We ran hybrid DFT (HSE06) on an In vacancy in cubic indium(III) oxide (charge +2, spin 3/2, on the In site with 6 O at a mean 2.19 Å, about C2 symmetry, nucleus: In with 6 O at 2.13 to 2.20 Å, 2.17 Å from the atom with the most spin, mean of 2 alike) (remark: a lower, rearranged state exists; the state is in doubt; the ground state is unsure) and found that its quadrupolar coupling constant CQ of ¹¹⁵In is -120 MHz, its quadrupolar asymmetry parameter ηQ is 0.45, its spin density integrated over the atom's Voronoi cell is -0.004 electrons, its local s-channel spin population (PAW-sphere projection) is -0.005 electrons, its Np↑ − Np↓ in the atom's PAW sphere is -0.005 electrons and its d-orbital spin population in the atom's PAW sphere is 0.003 electrons.